Simulation summary

Co$_2$NpRb$_2$S$_4$ (C2/m, #12); r2SCAN; average volume per atom: 23.9 Å3/atom
P$_2$Pt$_7$Sb$_2$Y (I4/mmm, #139); r2SCAN; theoretical band gap with SOC: 0.00 eV
KMnRbS$_3$ (P$\bar{1}$, #2); r²SCAN+rVV10; average volume per atom: 27.5 Å3/atom
Mg2AlSi2 (P4/mbm); r2SCAN; average Bader charge of Mg: 1.59 e; average Bader charge of Al: 1.23 e; average Bader charge of Si: -2.21 e
CuIr$_3$Sb$_4$Sr$_2$ (P$\bar{4}$m2, #115); r2SCAN; number of 5d electrons per iridium atom in filled states: 8.4; occupied Ir 5d band center relative to the Fermi level: -2.68 eV; number of 3d electrons per copper atom in filled states: 9.8; occupied Cu 3d band center relative to the Fermi level: -3.18 eV; number of 5s electrons per antimony atom in filled states: 1.6; occupied Sb 5s band center relative to the Fermi level: -10.16 eV
Br$_9$Cs$_3$Np$_2$ (R$\bar{3}$c, #167); r²SCAN+U; Bader volume averaged over Cs sites: 42.1 Å3; Bader volume averaged over Np sites: 22.3 Å3; Bader volume averaged over Br sites: 42.5 Å3
CrN$_2$W (Amm2, #38); r2SCAN; main component V$_{zz}$ of the EFG tensor at Cr: 5.80 ×10²¹ V/m²; electric field gradient asymmetry η at the chromium nucleus: 0.08; magnitude of the Cr quadrupole coupling constant: 21.1 MHz; highest-frequency Cr NQR line: 10.5 MHz; main component V$_{zz}$ of the EFG tensor at W: 3.84 ×10²¹ V/m²; electric field gradient asymmetry η at the tungsten nucleus: 0.42
AuPd$_3$Sr$_2$Zn$_4$ (P$\bar{4}$m2, #115); r2SCAN; optical dielectric constant (real part, 633 nm): -12; Im(ε) at 633 nm: 12
MgRhTiZn (F$\bar{4}$3m, #216); r2SCAN; unscreened free-carrier plasma energy ħω_p: 4.16 eV; lowest-energy plasmon: 14.10 eV; plasmonic figure of merit −ε′/ε″ at 633 nm: 0.01; opaque-surface solar absorptance α$_{sol}$: 43 %; T$_{vis}$ of a 10 nm film: 22 %; average interband ε₂ between 800 and 2500 nm: 29
ScTiZr$_4$ (C2/c, #15); r2SCAN; ΔH$_f$: 0.08 eV/atom
Ti2Ni (Fd-3m); r2SCAN; net magnetization: 0.09 Bohr magnetons per atom
Co$_5$SbY$_{12}$ (Immm, #71); r2SCAN; number of 4d electrons per yttrium atom in filled states: 2.1; occupied Y 4d band center relative to the Fermi level: -1.55 eV; number of 3d electrons per cobalt atom in filled states: 7.9; occupied Co 3d band center relative to the Fermi level: -1.89 eV; number of 5s electrons per antimony atom in filled states: 1.6; occupied Sb 5s band center relative to the Fermi level: -9.85 eV